Simulation summary

## Ti2CuGe4 (space group Cmcm)
r2SCAN results
plasma energy in r2SCAN: 3.02 eV
resistivity at 300 K of a square wire 8 nm wide in r2SCAN: 47.7 μΩ cm
phonon-limited resistivity at 77 K by Ziman's formula in r2SCAN: 4.04 μΩ cm
Drude lifetime of the electrons at 300 K in r2SCAN: 14.9 fs
rise of the phonon-limited resistivity with temperature at 300 K in r2SCAN: 0.383 % per K
ratio of the highest to the lowest resistivity by direction in r2SCAN: 3.37

## CaCd2Sb2 (space group P-3m1)
r2SCAN results
density: 5.83 g/cm³
energy above competing phases: -61 meV/atom
cohesive energy: 2.46 eV/atom